Simulation summary

Crystal	Symmetry	System	Theory	Volume [Å³/atom]
BaCaBeSb₂	#36	+1.6% biaxial strain in the (100) plane	r2SCAN meta-GGA	30.8